r2SCAN+rVV10 gives Au3Rb8Br4Cl (R-3m, rhombohedral) a ΔE_f of -1.32 eV atom⁻¹.

HSE06 predicts that FeKRb2OF5 (I4mm, tetragonal) has a magnitude of the largest Fe magnetic moment within atomic spheres of 3.13 Bohr magnetons.

r2SCAN gives AlZn6CuBa2 (R-3m, rhombohedral) a volume-specific absorption cross-section σ_abs/V of a small sphere in H₂O (400–700 nm) of 18 μm²/μm³ and a volume-specific absorption cross-section σ_abs/V of a small sphere in H₂O (700–1350 nm) of 4.6 μm²/μm³.

r2SCAN shifted to the HSE06 gap predicts that Rb2HAsO4·6H2O (Cc, monoclinic) has a 589 nm refractive index along an indicatrix axis inclined at 43° to a of 1.48, a refractive index at 589 nm for light polarized along b of 1.50 and a n(589 nm) at 39° from c of 1.50.